HfMoSi (Pnma, #62), r²SCAN geometry, b < a < c setting; r2SCAN with spin–orbit coupling; ballistic conductance per unit area across the (111) plane: 0.312 ×10¹⁵ S/m²
cubic yttrium(III) oxide (Ia-3, #206), yttrium vacancy, charge 0, spin 1/2, on the Y site with 6 O at a mean 2.28 Å, about C2 symmetry, nucleus: Y with 6 O at 2.16 to 2.57 Å, 2.57 Å from the atom with the most spin, mean of 2 alike; PBEsol on HSE06 geometries; spin-up minus spin-down electron count in the atom's Voronoi cell: -0.001 electrons
non-crystalline Si3N4 with 4.3 surface NH2 and 4.3 surface NH per square nanometer, reaction N-H* + Ru(tmm)(CO)3 → N-Ru(CO)3(tmm·H)* (Ru(tmm)(CO)3 = tricarbonyl(trimethylenemethane)ruthenium) at a full inhibitor layer of methanesulfonic acid (bound by MeSO3H + NH2* → CH3SO3* + NH3; 3.4 per nm²), less one molecule per cell,, at a gas pressure of 10 Pa, in a 1.16 nm² simulation cell; transition-state theory on ωB97M-V//r2SCAN+rVV10 (remark: not checked against measurements; its edge-sharing tetrahedra may be unusually reactive; one patch of a glass that a learned potential made; the product can fall back, so it assumes a further step that takes 1 s; the slab has a lower form; with estimated vibrations); log10 of the site-normalised net rate (s⁻¹) at 150 °C, parallel reactions not considered: -19.9; log10 of the site-normalised net rate (s⁻¹) at 250 °C, parallel reactions not considered: -18.7; log10 of the site-normalised net rate (s⁻¹) at 350 °C, parallel reactions not considered: -17.9
amorphous InGaZnO_x (In/Ga/Zn molar ratio 1/1/2), O atom (bonded to 1 Ga and 3 Zn at 1.93 to 2.04 Å), undefected host, quenched structure no. 2; HSE06 on r2SCAN geometries (remark: such values missed their lab check; a learned potential made the glass); C_Q (e²qQ/h) of ¹⁷O: 2.62 MHz
Si dangling bond (backed by two Si and one O) near the interface of SiO2 on Si(001) (model 3), 0.7 Å into the Si from interface 2, total charge 0, reaction: Si• + H2 → Si-H + H; LC-ωPBE (remark: one path at one site in one model; the released atom ends up bonded, not free; the same calculation in HSE06 missed its lab check); IS energy referenced to the separated reactants, neutral dangling bond and gas-phase H2: 0.58 eV; apparent activation energy relative to the separated neutral dangling bond and gas-phase H2: 1.33 eV; FS energy referenced to the separated reactants, neutral dangling bond and gas-phase H2: 0.58 eV; reaction energy at infinite separation of reactants and products: 1.09 eV
3C-carborundum (F-43m, #216), manganese-on-carbon substitution, charge state +2, 3 unpaired electrons, off-site Mn resembling a vacancy-interstitial pair, free-carrier scattering neglected, defect concentration 1 × 10²⁰ cm⁻³; HSE06 (partly with r2SCAN force constants) + T-matrix and Boltzmann transport (remark: the same calculation in r2SCAN missed its lab check on dopants that give free carriers; the defect's scattering is probably a little low; leaves out scattering by the defect's spin or reorientation; may not be converged in the phonon mesh; from a small supercell, whose images affect the defect strongly); phonon thermal conductivity at 300 K with defect-induced force-constant changes but no mass difference: 207 W m⁻¹ K⁻¹
monoclinic-phase (001) HfO2 on top of a-SiO2, Si atom (bonded to 1 H at 1.44 Å and 3 O at 1.61 to 1.64 Å; bonded to the added H; 1.5 Å into the amorphous SiO2 from the interface) at interstitial H (charge -1; 1.3 Å into the amorphous SiO2 from the interface) in a stack; HSE06 ΔSCF (remark: atoms' shifts narrowly missed their lab check; one small model of the interface; the frozen core made Si's shifts 12% too large in test molecules); Si 2p chemical shift from the average binding energy in the bulk-like region of the amorphous SiO2 in the absence of the defect: -1.89 eV
wurtzite GaN (P63mc), Al on Ga's site next to a vacancy of Ga, charge -3, atom: Ga with 4 N at 1.85 to 1.99 Å, 3.1 Å from the defect; r2SCAN ΔSCF (remark: such values missed their lab check, which had only other elements); Ga 2p core-electron binding energy shift (ΔCEBE) relative to the pristine lattice: -1.42 eV; initial-state term of ΔEB(Ga 2p) (defective minus perfect crystal): -1.43 eV; screening contribution to the Ga 2p binding-energy shift with respect to the pristine crystal: 0.01 eV
clean W(110), C atom (bonded to 3 H and C) of intact adsorbed BuOH, θ = 0.88 nm⁻²; r2SCAN ΔSCF on r2SCAN+rVV10 geometries (remark: not checked against measurements; the hole is probably overscreened in this small cell); core-level C 1s binding-energy shift (relative to C bonded to 3 H and C in gaseous BuOH, after adding the adsorbate-free surface's work function): -0.73 eV; final-state (screening) part of the C 1s shift (relative to C bonded to 3 H and C in gaseous BuOH, after adding the adsorbate-free surface's work function): -1.95 eV
amorphous Al2O3 with 7.2 OH per nm², MoCl5 adsorbed on a full inhibitor layer of ethanol (bound by EtOH + OH* → C2H5O* + H2O; 5.4 per nm²), less one molecule per cell,, 1.11 nm² cell, gas at 10 Pa; transition-state theory on r2SCAN+rVV10 (remark: not checked against measurements; one patch of a glass that a learned potential made; the slab has a lower form; with estimated vibrations); lg θeq for molecular adsorption at 400 °C, with no reactions considered: -9.0
Mn segregant at the Ti-terminated Cu(111)/TiN(111) coincidence interface, one solute per 0.66 nm² of interface, lattice-matched at 4:3 surface cells with a 30° twist, mismatch strain of -2.4% and -2.4% taken up by TiN; PBEsol (remark: not checked against measurements; an idealized interface, with no sites tried inside the TiN); solute segregation energy to the lowest-energy site from a substitutional site in bulk Cu (negative if bound): -0.02 eV
amorphous SiO2 with 4.1 OH/nm², reaction [CHO2]* + Hf(NMe2)4 → NMe2* + [CHO2]Hf(NMe2)3 (Hf(NMe2)4 = tetrakis(dimethylamido)hafnium) at a full inhibitor layer of HCOOH (bound by HCOOH + OH* → CHO2* + H2O; 4.1 per nm²), lateral cell area: 1.45 nm²; r2SCAN+rVV10 (remark: an unconfirmed saddle; one patch of a glass that a learned potential made; the slab has a lower form); net Bader charge of the reacting Si atom at the TS: 3.33 e; net Bader charge of the reacting O atom at the TS: -1.43 e; net Bader charge of the reacting Hf atom at the TS: 2.53 e; net Bader charge of the reacting N atom at the TS: -1.21 e
amorphous SiO2 with one OH group per six Si atoms (Si36O75H6 model), reaction Si-O + H2O → Si-OH + H-O of one molecule with one Si-O bond, 3-bond average, typical sites; PBE0-D3(BJ) on r2SCAN+rVV10 geometries (remark: the same calculation in r2SCAN+rVV10 missed its lab check on reaction energies; the glass is a bond-switching model); product-state energy with the free molecule plus empty glass as the zero of energy (negative = more stable): 0.20 eV
sphalerite-type Al0.67Sc0.33N with 4.17% Ca occupancy of the cation sites and 4.17% O occupancy of the anion sites, zero pressure, one Al30Sc16Ca2N46O2 SQS; HSE06 on r2SCAN+rVV10 geometries (remark: not checked against measurements); E_VBM − E_VBM(wurtzite), aligned at the anions: -0.03 eV; CBM offset from the wurtzite phase with alignment at the anions: -0.59 eV
2H-aluminium nitride, nitrogen vacancy, charge +3, atom: Al with 4 N at 1.83 to 2.20 Å and 3 Al at 2.64 Å, 2.6 Å from the defect; r2SCAN ΔSCF (remark: such values missed their lab check, which had only other elements); Al 2p core-electron binding energy shift (ΔCEBE) relative to the pristine lattice: 1.73 eV; initial-state term of ΔEB(Al 2p) (defective minus perfect crystal): 1.73 eV; screening contribution to the Al 2p binding-energy shift with respect to the pristine crystal: 0.00 eV
Langmuir–Hinshelwood step H2O* + I* → HI* + OH* on the Si termination of RhSi(011) (structure type MnP, lattice constants b < a < c); rev-vdW-DF2 (remark: the saddle is mainly another motion than the bond's breaking); d(O–H) at the transition state for the bond being cleaved: 1.94 Å; dTS(H-I), forming bond: 1.66 Å; imaginary frequency of the transition state (magnitude, rigid slab): 17 cm^-1; net Bader charge of the adsorbate at the transition state: -0.74 e; ZPVE correction to the forward barrier height: -0.13 eV
tetragonal (P42/nmc) HfO2 with Sr on 6.25% of the cation sites and compensating vacancies on 3.12% of the O sites, stress-free, one quasi-random Hf30Sr2O62 cell; PBEsol (remark: the same calculation in r2SCAN+rVV10 missed its lab check; the tetragonal cell is distorted, and is tetragonal only on average; linear only in small fields); tr(ε^S)/3 (static, relative): 32.4; smallest principal static relative permittivity, strain-clamped: 29.5; middle principal static relative permittivity at fixed strain: 30.4; highest principal static relative permittivity at constant strain: 37.2
H_i in a-In-Ga-Zn-O (In:Ga:Zn = 2:1:1), N = 171 atoms, sample 5; HISS + transition-state theory with r2SCAN prefactors (remark: a learned potential made the glass; the activation energy is too high, to judge by measurements); log10(D [cm²/s]) (q = +1, T = 100 °C): -23.6; log10(D [cm²/s]) (q = +1, T = 200 °C): -18.9; log10(D [cm²/s]) (q = +1, T = 300 °C): -15.9; log10(D [cm²/s]) (q = +1, T = 400 °C): -13.7
clean Si-Co-Si trilayer-terminated CoSi2(111), N atom (in C2H6N; bonded to 2 C, and to Si of the surface) of reacted Ta(NMe2)5 (split into C8H24N4Ta (on Co and Si) and C2H6N (on Si)), θ = 0.91 nm⁻²; RPBE ΔSCF on r2SCAN+rVV10 geometries (remark: not checked against measurements; other products may be lower); N 1s binding energy plus the adsorbate-free surface's work function, minus the mean 1s binding energy of the inequivalent N atoms bonded to 2 C and Ta in gas-phase Ta(NMe2)5: 0.28 eV
tetragonal (P42/nmc) ZrO2 co-doped with La on 6.25% and Si on 3.12% of the cation sites, with compensating vacancies on 1.56% of the O sites, zero pressure, one Zr29La2SiO63 SQS; LDA (remark: the same calculation in r2SCAN+rVV10 missed its lab check); ΔE vs. Pca2_1: -56.1 meV per formula unit
clean Ru(0001), MoO2Cl2 adsorbed on a full inhibitor layer of butanal (bound by butanal → C4H7O* + ½ H2; 3.8 per nm²), less one molecule per cell,, lateral cell area: 1.57 nm²; transition-state theory on r2SCAN+rVV10 (remark: not checked against measurements; with estimated vibrations); Arrhenius activation energy of molecular desorption at 400 °C: 3.15 eV; log10(A_des / s⁻¹) for molecular desorption at 400 °C: 17.4; log10[k_des,mol (s⁻¹)] at 250 °C: -13.0; log10[k_des,mol (s⁻¹)] at 400 °C: -6.2; log10[k_des,mol (s⁻¹)] at 550 °C: -1.9
an isolated pair of neutral Cl and Os atoms, lowest electronic state found, relative to the separate atoms; scalar-relativistic r2SCAN (remark: not checked against measurements); interatomic potential energy U(r) at r = 0.3 Å: 7520.5 eV; interatomic potential energy U(r) at r = 0.35 Å: 5035.6 eV; interatomic potential energy U(r) at r = 0.4 Å: 3482.6 eV; interatomic potential energy U(r) at r = 0.45 Å: 2454.0 eV; interatomic potential energy U(r) at r = 0.5 Å: 1764.2 eV; interatomic potential energy U(r) at r = 0.6 Å: 974.6 eV
single gas-phase pair of neutral Cl and K atoms, lowest state found, V(r)/(Z_1Z_2e²/4πε_0r); scalar-relativistic r2SCAN (remark: not checked against measurements); interatomic screening function at 0.45 Å separation: 0.0985; interatomic screening function at 0.5 Å separation: 0.0827; interatomic screening function at 0.6 Å separation: 0.0609; interatomic screening function at 0.7 Å separation: 0.0469; interatomic screening function at 0.8 Å separation: 0.0356; interatomic screening function at 0.9 Å separation: 0.0260
clean Mo(110), MoCl5 adsorbed on a full inhibitor layer of trimethoxy(phenyl)silane (bound by SiPh(OMe)3 → SiC9H13O3* + ½ H2; 1.3 per nm²), lateral cell area: 1.54 nm²; optB88-vdW//r2SCAN+rVV10 (remark: not checked against measurements); molecular E_ads, negative for exothermic adsorption: -3.61 eV